Calculated properties

Q: What does r2SCAN + spin-orbit coupling give for holes in thallium(I) trithiocarbonate in C2/c, no. 15?
A: The highest power factor normalised by the relaxation time at 300 K is 24 ×10¹⁰ W/(m K² s), the highest power factor normalised by the relaxation time at 600 K is 42 ×10¹⁰ W/(m K² s) and the highest power factor normalised by the relaxation time at 900 K is 50 ×10¹⁰ W/(m K² s).

Task: estimate the HSE06 result for holes in NaSmTe2 in R-3m, no. 166.
Answer: maximum S²σ/τ at 300 K for abs(S) ≥ 100 μV/K 12 ×10¹⁰ W/(m K² s)

Task: estimate the HSE06 + spin-orbit coupling result for negative charge carriers (e⁻) in In2SnTe in I-42d, no. 122.
Answer: maximum S²σ/τ at 600 K for abs(S) ≥ 100 μV/K 1.5 ×10¹⁰ W/(m K² s) and maximum S²σ/τ at 900 K for abs(S) ≥ 100 μV/K 3.9 ×10¹⁰ W/(m K² s)

Q: What does HSE06 + spin-orbit coupling give for negative charge carriers (e⁻) in Ga2SnTe in I-42d, no. 122?
A: The maximum S²σ/τ at 300 K for abs(S) ≥ 100 μV/K is 11 ×10¹⁰ W/(m K² s).

Task: estimate the r2SCAN + spin-orbit coupling result for holes in C16H20FeN14S2 in P-1 (remark: The holes are so heavy that they may hop rather than move in bands, which the calculation assumes).
Answer: highest power factor normalised by the relaxation time at 300 K 0.090 ×10¹⁰ W/(m K² s), highest power factor normalised by the relaxation time at 600 K 0.086 ×10¹⁰ W/(m K² s) and highest power factor normalised by the relaxation time at 900 K 0.091 ×10¹⁰ W/(m K² s)

Task: estimate the r2SCAN + spin-orbit coupling result for negative charge carriers (e⁻) in strontium metatantalate in C2/m, no. 12.
Answer: maximum S²σ/τ at 300 K for abs(S) ≥ 100 μV/K 10 ×10¹⁰ W/(m K² s)

Q: What does HSE06 + spin-orbit coupling give for holes in ordered CuGa0.5Al0.5SeS in C2, no. 5?
A: The highest power factor normalised by the relaxation time at 300 K is 15 ×10¹⁰ W/(m K² s), the highest power factor normalised by the relaxation time at 600 K is 47 ×10¹⁰ W/(m K² s) and the highest power factor normalised by the relaxation time at 900 K is 72 ×10¹⁰ W/(m K² s).

Q: What does r2SCAN + spin-orbit coupling give for holes in MgGeAs2 in I-42d?
A: The maximum S²σ/τ at 300 K for abs(S) ≥ 100 μV/K is 7.3 ×10¹⁰ W/(m K² s).